According to DFT-r2SCAN, ordered PdIn0.5Al0.5 (#194) has a near-Fermi-level density of states (DOS, window half-width ≈ 0.2 eV) of 0.298 states/eV per atom and an energy relative to the P4/mmm phase of 51.07 meV per atom.
At the HSE12s level, HfTa2N (P4/nmm) shows a near-Fermi-level density of states (DOS, window half-width ≈ 0.2 eV) of 0.471 states/eV per atom.